DFT results

| compound | system | theory | remark | result |
|---|---|---|---|---|
| supported W_5 cluster on a single layer of MoS₂ | lowest form found, unreacted with the surface | rev-vdW-DF2 | the same calculation in r2SCAN+rVV10 missed its lab check; rests on an intact structure that is metastable against reacting with the surface | energy gain per atom on clustering of isolated adatoms (positive if clustering is favorable) 3.19 eV; detachment energy of one atom to an isolated adatom 3.92 eV; ΔE per atom relative to bulk metal 3.24 eV; binding energy per atom relative to free atoms (positive = bound) 5.49 eV |
| a 3-atom Mo cluster on Si(111), with one CH3 on each top Si atom | lowest form found, unreacted with the surface | rev-vdW-DF2 | the same calculation in r2SCAN+rVV10 missed its lab check; an atom lies within the surface; includes the cost of raising sunken adatoms to the surface; rests on an intact structure that is metastable against reacting with the surface | energy gain per atom on clustering of isolated adatoms (positive if clustering is favorable) 0.04 eV; detachment energy of one atom to an isolated adatom 0.38 eV |
| a 4-atom W cluster on α-cristobalite SiO2(101) with 4.9 single silanols per nm² | lowest form found, unreacted with the surface | HSE06+D3(BJ)//r²SCAN+rVV10 | the same calculation in r2SCAN+rVV10 missed its lab check; may include a change of the surface itself; rests on an intact structure that is metastable against reacting with the surface | energy gain per atom on clustering of isolated adatoms (positive if clustering is favorable) 3.35 eV; binding energy per atom relative to free atoms (positive = bound) 3.75 eV; fragmentation energy into adsorbed clusters of 2 and 2 atoms 5.34 eV |
| a 5-atom Pt cluster on TiN(111), with a full layer of NH in the places of the next N | lowest form found, unreacted with the surface | DFT (PBEsol) | the same calculation in r2SCAN+rVV10 missed its lab check; a larger cell may hold a lower, longer shape; rests on an intact structure that is metastable against reacting with the surface; an idealized termination | energy gain per atom on clustering of isolated adatoms (positive if clustering is favorable) 1.56 eV; detachment energy of one atom to an isolated adatom 1.96 eV; ΔE per atom relative to bulk metal 2.21 eV; fragmentation energy into adsorbed clusters of 3 and 2 atoms 3.03 eV |
| cluster of 5 Cu atoms on Ru(0001) | lowest form found, unreacted with the surface | DFT (PBEsol) | the same calculation in r2SCAN+rVV10 missed its lab check | energy gain per atom on clustering of isolated adatoms (positive if clustering is favorable) 0.29 eV; detachment energy of one atom to an isolated adatom 0.46 eV; ΔE per atom relative to bulk metal 0.17 eV; binding energy per atom relative to free atoms (positive = bound) 3.91 eV; fragmentation energy into adsorbed clusters of 3 and 2 atoms 0.62 eV |
| Mo_3 on 2D hexagonal BN (monolayer) | lowest form found, unreacted with the surface | r²SCAN+rVV10 | this method missed its lab check | energy gain per atom on clustering of isolated adatoms (positive if clustering is favorable) 1.68 eV; detachment energy of one atom to an isolated adatom 2.44 eV; ΔE per atom relative to bulk metal 4.06 eV; binding energy per atom relative to free atoms (positive = bound) 1.92 eV |
| Mo_3 cluster on β-Si₃N₄(10-10) with 4.5 NH₂ and 4.5 NH groups per nm² | lowest form found, unreacted with the surface | DFT (PBEsol) | the same calculation in r2SCAN+rVV10 missed its lab check; may include a change of the surface itself; rests on an intact structure that is metastable against reacting with the surface; a cluster changed between flat and heaped in this method; the flat form isn't level | energy gain per atom on clustering of isolated adatoms (positive if clustering is favorable) 2.81 eV; detachment energy of one atom to an isolated adatom 3.43 eV; ΔE per atom relative to bulk metal 3.62 eV; binding energy per atom relative to free atoms (positive = bound) 3.50 eV |
| Au3 cluster adsorbed on the clean (-111) surface of monoclinic HfO₂ | lowest form found, unreacted with the surface | DFT (PBEsol) | the same calculation in r2SCAN+rVV10 missed its lab check | energy gain per atom on clustering of isolated adatoms (positive if clustering is favorable) 1.04 eV; detachment energy of one atom to an isolated adatom 0.80 eV; ΔE per atom relative to bulk metal 1.45 eV; binding energy per atom relative to free atoms (positive = bound) 2.28 eV |
| Pt6 cluster adsorbed on the bare theta-TaN(0001) surface with Ta termination | lowest form found, unreacted with the surface | DFT (PBEsol) | the same calculation in r2SCAN+rVV10 missed its lab check; a larger cell may hold a lower, longer shape | energy gain per atom on clustering of isolated adatoms (positive if clustering is favorable) -0.06 eV; detachment energy of one atom to an isolated adatom -0.33 eV; ΔE per atom relative to bulk metal -1.26 eV; fragmentation energy into adsorbed clusters of 4 and 2 atoms -0.21 eV; fragmentation energy into adsorbed clusters of 3 and 3 atoms -0.25 eV |
| a 5-atom Sn cluster on Ta(110) | lowest form found, unreacted with the surface | r²SCAN+rVV10 | this method missed its lab check | energy gain per atom on clustering of isolated adatoms (positive if clustering is favorable) 0.30 eV; detachment energy of one atom to an isolated adatom 0.19 eV; binding energy per atom relative to free atoms (positive = bound) 4.64 eV; fragmentation energy into adsorbed clusters of 3 and 2 atoms 0.47 eV |
| 2-atom Ni cluster on the bare GaN(10-10) surface | lowest form found, unreacted with the surface | HSE06+D3(BJ)//r²SCAN+rVV10 | the same calculation in r2SCAN+rVV10 missed its lab check | energy gain per atom on clustering of isolated adatoms (positive if clustering is favorable) 0.46 eV; detachment energy of one atom to an isolated adatom 0.92 eV; binding energy per atom relative to free atoms (positive = bound) 2.93 eV |
| 3-atom Ti cluster on the bare GaAs(110) surface | lowest form found, including any reaction with the surface | r²SCAN+rVV10 | this method missed its lab check; an atom lies within the surface; it reacts with the surface, and a lower structure may well be missing | energy gain per atom on clustering of isolated adatoms (positive if clustering is favorable) 0.74 eV; ΔE per atom relative to bulk metal 0.44 eV; binding energy per atom relative to free atoms (positive = bound) 4.43 eV |